Calculated properties

## ZrTiN2 (P-6m2), (11-20) surface, 6.1 Å film
r²SCAN results
work function: 3.6 eV

## BiGe2SbTe5 (Cm), (010) face, 6.2 Å slab
HSE results
remark: doubtful: differences from other cells or methods may come from unequal k-meshes, smearings or other settings
calculated band gap: 1.1 eV

## hexagonal FeTe (P63/mmc), (10-10) surface, 10.7 Å film
GGA-PBE results
surface energy: 0.6 J/m²

## C3TaTiV (I4mm)
r²SCAN results
volume: 10 Å³ per atom

## Bi2SSeTe (R3m)
SevenNet-l3i5+D3(BJ) (machine-learned potential) results
elastic constant C44: 23.50 GPa

## ordered In0.25Ga0.75Se (P3m1), V_{In} (q = 0), relative to the pure elements, supercell of 32 atoms
PBE+D3 results
remark: doubtful: it includes the strain energy of another functional's geometry
defect formation energy: 2.9 eV

## Mo2S8TaW (Pmm2), Cl_{S} (next to 1 Mo and 2 W), 1-in-16 replacement
GFN1-xTB (tight binding) results
density of states within about 0.4 eV of the Fermi level: 0.366 states/eV per atom

## ordered In0.5Al0.5P (Cm)
GFN1-xTB (tight binding) results
elastic Debye temperature: 338.4 K

## ScGaAl6N8 (C2/m)
revTPSS results
calculated widest gap near the Fermi level: 2.679 eV
calculated gap between filled and empty levels: 2.679 eV

## InGa3P2As2 (Cm), (010) surface, 4.0 Å film
HSE06@PBE results
ionization potential: 5.7 eV

## AuBiCuSn (P3m1), (11-20) face, 4.4 Å slab
GGA-PBE results
density of states within about 0.2 eV of the Fermi level: 0.361 states/eV per atom

## zinc-blende GaAs (F-43m), (110) surface, 10.0 Å film
PBEsol+D3(BJ) results
ionization potential: 4.9 eV
measured: ionisation energy 5.5 eV (zinc blende, single crystal, (110) face, cleaved in UHV)

## Cu2O (Pn-3m), (111) surface, 12.5 Å film
vdW-DF-cx results
remark: doubtful: it includes the strain energy of another functional's geometry
surface energy: 1.1 J/m²

## SSeSn (P3m1), two-dimensional structure, 2L
PBE+D3(BJ) results
mean distance to the nearest neighbour: 2.638 Å
height between the outermost atoms: 8.898 Å
mean spacing of the layers: 5.771 Å

## As4HfMo (Cm), (010) face, 5.0 Å slab
GGA-PBEsol results
surface energy: 1.7 J/m²

## ordered Hf0.25Zr0.25Ti0.5N (I4/mmm), (100) face, 11.0 Å slab
GGA-PBE results
remark: doubtful: it includes the strain energy of another functional's geometry
surface energy: 1.3 J/m²

## AlB2-type B2Ta, Nb_{Ta}, (0001)-oriented, in-plane biaxial strain of +0.75%, 1 of 8 sites doped
GGA-PBEsol results
density of states within about 0.4 eV of the Fermi level: 0.320 states/eV per atom

## Mg3CdI8, sheet
revTPSS results
ionization potential: 6.5 eV

## ordered W0.5Mo0.5Si2 (C2/m)
GGA-PBEsol results
lattice constant a: 8.450 Å
lattice constant b: 3.198 Å
lattice constant c: 6.396 Å
density: 8.140 g/cm³
mean distance to the nearest neighbour: 2.592 Å
β of the conventional cell: 112.2 °

## ordered MgSn0.5Si0.5O3 (R3), Al_{Si}, 1-in-4 replacement
GGA-PBEsol results
remark: doubtful: it includes the strain energy of another functional's geometry
substitution energy: 1.8 eV

## orthorhombic perovskite GeMgO3
rigid-ion Morse (force field) results
shear modulus (Hill average): 125.9 GPa
Young's modulus (Hill average): 317.0 GPa
Poisson's ratio (Hill average): 0.259
longitudinal speed of sound in a polycrystal: 8.692 km/s
transverse speed of sound in a polycrystal: 4.957 km/s
elastic Debye temperature: 777.4 K
measured: GeMgO3 (ilmenite structure, R-3): longitudinal speed of sound 7.97 km/s (polycrystal), transverse speed of sound 4.21 km/s (polycrystal)

## BiK2Pb3 (R-3m)
PET-OMat-S (machine-learned potential) results
shear modulus (Hill average): 8.29 GPa
Young's modulus (Hill average): 22.50 GPa
highest zone-centre vibration of the computed cell: 117.1 cm⁻¹
energy of mixing from KBi2 and KPb2 in the Fd-3m structure: -27.38 meV/atom
Poisson's ratio (Hill average): 0.356
longitudinal speed of sound in a polycrystal: 2.336 km/s

## Cl3Zr (P63/mcm), Hf_{Zr}, doped with 25% hafnium
vdW-DF-cx results
density of states within about 0.4 eV of the Fermi level: 0.295 states/eV per atom

## Al2As3Ga (P3m1), (11-20) face, 8.0 Å slab
r2SCAN+D4 results
calculated band gap: 1.4 eV

## Ge3SiO8 (Cmmm), Bi substituting for Ge (site 2 of 2), 1 in 6
GGA-PBEsol results
lattice constant a: 6.385 Å
lattice constant b: 6.266 Å
lattice constant c: 5.855 Å
mean distance from the doped site to its 6 nearest neighbours: 2.129 Å
change in volume per atom: 7.429 %

## HfNbO9Sr3Ta (Amm2)
MACE-MPA-0 (machine-learned potential) results
volume: 14 Å³ per atom

## CuPt-ordered Ga0.5In0.5As, (11-20) face, 4.2 Å slab
HSE results
ionization potential: 5.6 eV

## ordered PbTe0.5S0.5 (R-3m), B_{S}, 1-in-7 replacement
GGA-PBE results
remark: doubtful: it includes the strain energy of another functional's geometry
substitution energy: 5.1 eV

## Nb2Ru9Ta (P-3m1), (0001) face, 13.3 Å slab
GGA-PBEsol results
density of states within about 0.2 eV of the Fermi level: 1.027 states/eV per atom

## chalcopyrite As2GeMg, (110) face, 10.6 Å slab
PBE+D3 results
ionization potential: 5.2 eV

## ordered K2PbPBr0.5Cl0.5 (Immm)
PW91 results
remark: doubtful: the cell and its end members may not have kept one structure
energy of mixing from K2PbPCl and K2PbPBr in the Cmmm structure: -2.032 meV/atom

## GeC (R-3m), (11-20) surface, 4.9 Å film
HSEsol results
calculated band gap: 0.0 eV